Simulation summary

At the HSE06 level, Ta3MoS6 (P6322) shows a theoretical energy gap of 0.00 eV.
According to r2SCAN, InPd2Y2 (#71) has a formation enthalpy of -0.88 eV/atom.